Simulation summary

Formula & Symmetry & System & Theory & Remark & Result \\
\hline
intermetallic TaCoAl2 & P4/mmm & neutral Al on the Co site, 32 atoms/cell & LAK & - & density of states within about 0.4 eV of the Fermi level 0.337 states/eV per atom; spin polarisation near the Fermi level 0.04 %; net spin moment of the cell 4.55 μB; largest spin moment on one atom 1.060 μB \\
Na2AgCl3 & I4/mmm & (110) surface, 11.1 Å film & r²SCAN & - & electron affinity 2.62 eV \\
calcium gold copper germanide Ca2AuCu3Ge4 & P-4m2 & substitutional In on the Au site, substituted fraction x = 1/4 & PBEsol & doubtful & substitution energy 0.56 eV \\
Ti4Pt4AlInSb2 & I-4 & - & PET-OMat-S+D3(BJ) (machine-learned potential) & - & energy of formation -0.79 eV per atom \\
Zr2TeSe & Amm2 & - & LDA & - & density of states within about 0.4 eV of the Fermi level 0.491 states/eV per atom \\
intermetallic ScTi4In5 & P4/mmm & - & PBEsol & without LO-TO splitting & top optical phonon 236 cm⁻¹ \\
intermetallic TiCu2(100) surface & Cmcm & 7.9 Å thick & r²SCAN+D3(BJ)-ATM & - & surface energy 2.58 J/m² \\
intermetallic Mo4Cr5 & I4/mmm & - & SevenNet-0 (machine-learned potential) & - & volume 13.7 Å³ per atom \\
WRu2Al & Fm-3m & (110) surface, 10.7 Å film & r²SCAN & - & work function 4.83 eV \\
intermetallic HfRhCoGa(110) surface & F-43m & 8.6 Å thick & MS0 & doubtful: it includes the strain energy of another functional's geometry & surface energy 2.10 J/m² \\
intermetallic NiAl6(0001) surface & R-3 & 11.2 Å thick & PBEsol & - & work function 4.05 eV \\
scandium indium nitride ScInN2 & Pmmm & - & HSE06 & - & calculated widest gap near the Fermi level 2.293 eV; calculated gap between filled and empty levels 2.293 eV \\